Computed values

W2Mo (I4/mmm), (001) surface, 14.2 Å film by BLYP (remark: doubtful: it includes the strain energy of another functional's geometry) -> surface energy 3.36 J/m²
Mn₂AlB₂ MAB phase (#65), (100) surface plane, 7.2 Å film by DFT (PBEsol) -> surface energy 3.54 J/m²
Be₂MnCo (#225), (110) surface plane, 3.7 Å film by DFT (PBEsol) -> surface energy 2.69 J/m²
Ga3AsSb2 (I-4m2), (100) surface, 8.4 Å film by AM05 (remark: doubtful: it includes the strain energy of another functional's geometry) -> surface energy 0.52 J/m²
cuprite-type Ag₂O (#224), (111) surface plane, 10.7 Å film by DFT (LDA) -> surface energy 0.74 J/m²
GaAl₂As₃ (#119), (100) surface plane, 6.0 Å film by r2SCAN+D3(BJ) (remark: doubtful: it includes the strain energy of another functional's geometry) -> surface energy 1.00 J/m²
NiHI (P63/mmc), (11-20) surface, 6.6 Å film by PET-OMat-S (machine-learned potential) -> surface energy 0.20 J/m²
KTiPBr (#160), (112̄0) surface plane, 5.7 Å film by DFT (PBEsol) (remark: doubtful: the cells may differ in a second way, such as a distortion that only some of them made, so their differences needn't come from the stated change) -> surface energy 0.26 J/m²